the aqueous conversion of [Co(C7H4O3)(H2O)4] (octahedral, quartet, ligand bound by 1 carboxyl O and 1 phenolic O) to [Co(C7H4O3)(H2O)5] (octahedral, quartet, ligand bound by 1 carboxyl O) (balanced by liquid water; ligand, in any protonation state: salicylate) was studied in ωB97M-V/SMD//B3LYP-D4 with no outer waters (remark: not checked against measurements), where its standard Gibbs free energy change at 25 °C equals 33.7 kJ mol⁻¹.

Si-Br bond cleavage in Si(SiH3)3-Br (cluster model of halogen-etched Si) by aqueous HF2⁻ (associative pathway, 6 additional explicit waters, etchant concentration 1 mol/L) was studied in ωB97M-V/SMD//B3LYP-D4 (remark: this method missed its lab check), where its Gibbs free energy of the reactant complex relative to the separated reactants at 25 °C equals 17.9 kJ mol⁻¹, its ΔG‡(TS1) vs. separated reactants (Si–F formation, 25 °C) equals 20.9 kJ mol⁻¹, its free energy ΔG of the reaction intermediate referenced to infinitely separated reactants (adduct, 25 °C) equals -13.4 kJ mol⁻¹ and its ΔG_PC relative to isolated reactants (T = 25 °C) equals -21.5 kJ mol⁻¹.

Within ωB97X-D3(BJ), the reactant complex of the gas-phase reaction MoH2Cp2 + SiCl(OSiH3)3 → MoHCp2Cl + SiH(OSiH3)3 (singlet; second reactant: a molecular model of a chloride; surface modeled: silica) is found to have a Si–H distance (bond formed in the reaction) of 2.99 Å and a Si–H Mayer BO (bond made in the reaction) of 0.03.

Ti(CH3)Cl3* → TiCl3* + CH3* on Al-terminated Al3Ti(110) with 17.1 preadsorbed Al atoms/nm² (surface cell area 1.4 nm²) was studied in harmonic transition-state theory on RPBE//rev-vdW-DF2 (remark: the path may rise further; only an estimate, as no saddle converged; may be too fast, as any rise to the separated fragments isn't counted), where its log10 of the reactive uptake coefficient per gas-surface collision at T = 300 °C equals -8.6.

Within r²SCAN+rVV10, the band of the Si-O stretch of OH bonded to Si (mixed with the motion of the slab's own bonds; the lower in wavenumber of 2 such; 4 modes per cell) at the reacting site before the step O-H* + SiMe3(OEt) → O-SiMe2(OEt)* + CH4 on amorphous SiO2 with 4.1 OH per nm² (1.5 nm² cell) (remark: one small patch, and a learned potential made the glass) is found to have a mean bond length ⟨r⟩ of the stretching bonds of 1.621 Å, a Cartesian harmonic force constant k coupling the two atoms along their bond of 27.8 eV/Å² and a fraction of the band's vibrational character from the assigned motion of 73 %.

Within r2SCAN, an In atom (bonded to 6 O at 2.09 to 2.48 Å) in In-Ga-O in the amorphous phase (In:Ga at. ratio 2:1) (sample 8, generated by quenching, no defect introduced) (remark: such values missed their lab check, which had only other elements; a learned potential made the glass) is found to have a ¹¹⁵In NQCC (C_Q) of 257 MHz and a quadrupolar asymmetry of 0.75.

diffusion of the interstitial C along the coincidence interface of tetragonal MoSi2(110) with N-terminated WC-type TaN(0001) (coincidence-site match of 4:9 surface cells, θ = 0.1°, TaN strain 2.8%, 2.5%) was studied in RPBE (remark: the same calculation in r2SCAN missed its lab check; an idealized interface; metastable, as the host can rebuild around the defect; some host atoms leave their sites in the lowest form), where its migration energy along [-111] equals 1.45 eV, its migration barrier in the plane, perpendicular to [-111] equals 1.45 eV, its lowest-direction migration energy relative to bulk equals 1.08 eV and its migration barrier in the easiest direction minus the bulk's, plus the segregation energy equals -1.82 eV.

gaseous In(MeCp)Me2 (name: dimethyl(methylcyclopentadienyl)indium) was studied in G0W0@ωB97X-D3(BJ)//ωB97X-D3(BJ) (remark: not checked against measurements), where its IE of occupied level 14, numbered from the top with degenerate levels merged equals 20.9 eV, its IE of occupied level 15, numbered from the top with degenerate levels merged equals 21.6 eV, its IE of occupied level 16, numbered from the top with degenerate levels merged equals 23.4 eV, its IE of occupied level 17, numbered from the top with degenerate levels merged equals 23.8 eV, its IE of occupied level 18, numbered from the top with degenerate levels merged equals 23.9 eV and its IE of occupied level 19, numbered from the top with degenerate levels merged equals 24.0 eV.

Within r2SCAN, Rh(Zr) in lead zirconium titanium oxide (Pb2ZrTiO6) [R3m, No. 160] is found to have a nearest-neighbor Rh-O distance (charge state -1) of 2.02 Å, a displacement of Rh from the lattice site in charge state -1 of 0.21 Å, a nearest-neighbor Rh-O distance (charge state -5) of 2.00 Å and a displacement of Rh from the lattice site in charge state -5 of 1.27 Å.

nitrogen loss from adsorbed N2O (N2O* → NO* + N*) on the Ru(0001) slab carrying 1.9 preadsorbed C5H4Me groups per nm² (surface cell area 1.59 nm²) was studied in rev-vdW-DF2 (remark: not checked against measurements), where its energy change of the surface reaction, each species adsorbed on its own equals -2.18 eV.

Pb on Ga's site in wurtzite GaN [P63mc] (charge 0, spin 1/2, about C3v symmetry, nucleus: Pb with 4 N at 2.23 to 2.25 Å, part of the defect, 2.25 Å from the atom with the most spin) was studied in PBEsol on HSE06 geometries, where its N↑ − N↓ in the atom's Voronoi cell equals 0.178 electrons.

An O atom (bonded to 3 In; 3.73 Å from the defect) at interstitial H (charge -1; as a hydroxyl; nearest metals Zn at 2.2 Å, In at 2.3 Å, In at 2.6 Å, In at 2.8 Å and In at 3.4 Å) in In-Zn-O in the amorphous phase (In:Zn at. ratio 5:1) was studied in r2SCAN (remark: such values missed their lab check; a learned potential made the glass; it may ionize in a larger cell; metals trap two of the electrons, and in HSE06 such forms are almost never as stable as charge +1), where its C_Q (e²qQ/h) of ¹⁷O equals 4.57 MHz and its quadrupolar asymmetry equals 0.66.

The reaction Si-CH3 + CH3OH → Si-OCH3 + CH4 of one molecule with one Si-CH3 bond in porous organosilicate glass (SiCOH) with two methyl groups to three Si (modelled as Si27C18O45H54) (lowest found in a search over such bonds) was studied in r²SCAN+rVV10 (remark: this method missed its lab check on reaction energies; the glass is a bond-switching model), where its overall reaction energy from the separated molecule and glass to the reacted glass and gaseous by-product (negative if exothermic) equals -1.30 eV.

the gas-phase reaction Hf(CH3)2Cp2 + Si(OH)3(Si(OH)3) → Hf(Si(OH)3)(CH3)Cp2 + Si(OH)3(CH3) (second reactant: a molecular model of an oxygen vacancy, which is an Si-Si bond; surface modeled: silica) was studied in ωB97X-D3(BJ), where its molar reaction entropy Δ_rS at T = 298 K and p = 1 bar equals 16.1 J/(mol K) and its ZPE contribution to the enthalpy of reaction equals 0.4 kJ mol⁻¹.

An O atom (neighbours Ga at 1.85 Å (which has 4 O), Ga at 1.91 Å (4 O), Zn at 2.07 Å (4 O), Zn at 2.36 Å (5 O)) in amorphous Ga-Zn oxide (Ga:Zn = 2:1) (defect-free, quenched sample 3, 1 eV broadening, energy scale calibrated to ZnO's measured peak) was studied in LAK with a full core hole on r²SCAN geometries (remark: not checked against measurements; a learned potential made the glass), where its maximum cross-section σ_max of the 1st of 3 O K-edge absorption peaks equals 1.40 Mb, its absolute height of the 2nd of 3 peaks in the oxygen K-edge absorption spectrum equals 0.73 Mb and its O K-edge XANES peak cross-section (peak 3 of 3) equals 0.43 Mb.

a free-standing (100) film of 6 cation layers cut from β (C2/m) Ga2O3 (indexed on a 12.2 × 3.0 × 5.8 Å cell, 2×1 cell, bare, doped with 1 Mg for Ga and 1 interstitial H per 35 Å² cell, dopants in the middle layers) was studied in one-shot HSE06 on r²SCAN+rVV10 orbitals and geometries (remark: not checked against measurements; the k-mesh can miss a band edge), where its ionization potential (IP) at the face with the higher vacuum level equals 8.14 eV, its ionization energy (IE) on the side with the lower vacuum energy equals 7.96 eV, its electron affinity (E_vac − E_C), higher-E_vac face equals 4.23 eV, its E_EA on the low-vacuum-level side of the slab equals 4.05 eV and its calculated band gap E_g (counting any surface states) equals 3.9 eV.

The band of the N-C stretch of CH3 bonded to N (mixed with the N-C stretch of CH2 bonded to C and N; rock of CH3 bonded to C; the highest in wavenumber of 3 such; one mode per cell) at the reacting site after the step Hf(NEtMe)4 → Hf(NEtMe)3* + NEtMe* on clean Ge(100)-p(2×2) with buckled dimers (cell area 1.3 nm²) was studied in rev-vdW-DF2 (remark: the product may have lower forms), where its harmonic vibrational frequency equals 1175 cm-1.

the splitting of surface-bound MoCl5 into adsorbed MoCl4 and one chlorine adatom on the silicon-terminated (112) face of tetragonal MoSi2 precovered with 19.4 molybdenum atoms per square nanometer (surface cell area 1.24 nm²) was studied in optB88-vdW//rev-vdW-DF2 (remark: the same calculation in rev-vdW-DF2 missed its lab check on clean surfaces' barriers; an adsorbed state may be short-lived; it may split as it lands; the surface itself rearranges; the layer rearranges into a lower form than its reference; the saddle has no imaginary mode on a rigid slab; further bonds break past the saddle), where its reverse barrier height, E_b,rev, from products at infinite separation on the surface equals 1.96 eV.

Within r2SCAN, AlN [F-43m] (in tension along [111], other stresses relaxed) (remark: this method missed its lab check) is found to have an ideal strength in tension (first peak of the true stress vs. strain curve) of 43.2 GPa and an ideal strength to Young's modulus ratio of 0.095.

Within HSE06 on r²SCAN geometries, an O atom (bonded to 2 In and 1 Ga; 3.20 Å from the defect) at interstitial H (charge -1; as H on metal; nearest metals Ga at 1.7 Å, In at 1.9 Å, In at 2.4 Å, Ga at 2.9 Å and Ga at 3.4 Å) in amorphous In-Ga oxide (In:Ga = 1:2) (remark: such values missed their lab check; a learned potential made the glass; usually not the lowest form at this charge) is found to have a C_Q (e²qQ/h) of ¹⁷O of 4.08 MHz.

monolayer CuGaP2S6 in the CuInP2S6 structure (coherent switching, fixed cell, transition state) was studied in r²SCAN+rVV10 (remark: not checked against measurements), where its Cu–S bond length for Cu in 6-fold coordination equals 2.57 Å and its Ga–S bond length for Ga in 6-fold coordination equals 2.51 Å.

Within ωB97M-V/C-PCM//B3LYP-D4, the H3O⁺-assisted aqueous reaction of HF with the low-k SiOCH model cluster Si(CH3)F2-OSiH3 that breaks the Si–O bond (microsolvated by 3 additional H2O, c(preassociated etchant) = 1 mol/L, associative path) (remark: this method missed its lab check) is found to have a ΔG_PC relative to isolated reactants (T = 25 °C) of 30.9 kJ mol⁻¹.

Ti(Hf) in ferroelectric orthorhombic HfO2 (charge +2, spin 1, about C1 symmetry, nucleus: Ti with 7 O at 1.91 to 2.25 Å, part of the defect, 2.25 Å from the atom with the most spin) was studied in HSE06 (remark: a lower, rearranged state exists; the electron may be partly the host's own), where its N↑ − N↓ in the atom's Voronoi cell equals -0.058 electrons, its s contribution to the site's PAW-sphere spin magnetisation equals -0.003 electrons, its local p-channel spin population (PAW-sphere projection) equals -0.005 electrons and its N_d↑ − N_d↓ in the atom's PAW sphere equals -0.055 electrons.

Cu at the Σ3 (111)[1-10] symmetric tilt grain boundary in bcc W (1.44 solute atoms per nm²) was studied in PBEsol (remark: the same calculation in r2SCAN missed its lab check), where its segregation energy at the most stable site, relative to the most stable site in bulk W (negative = bound) equals -1.30 eV.

Within PBEsol on rescaled r²SCAN geometries, N trapped at a vacancy of Al in V2AlC [P63/mmc] (N next to 2 Al and 2 V) (remark: not checked against measurements) is found to have a binding energy of interstitial nitrogen to the vacancy excluding ZPE (positive for attraction) of 0.29 eV and a N–vacancy binding energy (relative to interstitial N, positive for attraction, with r2SCAN ZPE correction) of 0.31 eV.

Within HSE06, the Cl(O)–Y(Zr) pair in baddeleyite (O2Zr) (ground-state structure at each charge state q) (remark: not checked against measurements) is found to have a V_rel (q = 0) of 9.7 Å³, a dE_f/dε for biaxial strain in the (001) plane, tension positive, q = 0 of -356 meV/% and a strain derivative of the defect formation energy under uniaxial tension along [100], charge state 0 of -44 meV/%.

Within HSE06, a vacancy of S in zinc-blende ZnS [F-43m] (net spin 1 μB at charge -1 and 0 μB at charge -2) (remark: such values missed their lab check) is found to have a PL band width W(0 K) for hole capture by the -2 state of 0.25 eV.

Within optB88-vdW//rev-vdW-DF2, atomic Cl on Al–Co-terminated CoAl(110) in the presence of 7.7 preadsorbed Cl per nm² (surface cell area 0.91 nm²) (remark: the same calculation in rev-vdW-DF2 missed its lab check on clean surfaces) is found to have an adsorption energy E_ads (negative = bound) of -3.19 eV and a shift in adsorption energy vs. the clean surface (positive if weaker) of 0.56 eV.

the polar Pca2₁ phase of ZrO2 with 3.12 cat.% La and H on 1.56% of anion sites (fully relaxed, single Zr31LaO63H SQS) was studied in PBEsol (remark: not checked against measurements), where its calculated band gap E_g (counting any defect levels) equals 3.8 eV.

Si on Y's site next to interstitial O in cubic Y2O3 [Ia-3] (charge +1, C1 symmetry, local vibrational mode: the highest of 5, mainly a stretch of O-O) was studied in PBEsol at r²SCAN's lattice (remark: its lab check passed, but had no case like this), where its harmonic frequency equals 923 cm-1.

Within r²SCAN+rVV10, CF4 adsorbed on monolayer WS2 (freestanding) (molecular adsorption, coverage 0.72 nm⁻²) is found to have a smallest interatomic distance between non-bonded adsorbate F and surface S atoms of 3.43 Å and a largest-magnitude change in C-F bond length on adsorption (signed) of -0.001 Å.

Within PBEsol on r²SCAN geometries, Co(Sc) in Sc-Al compound ScAl [Pm-3m, No. 221] is found to have a μ(Co) of 0 μ_B.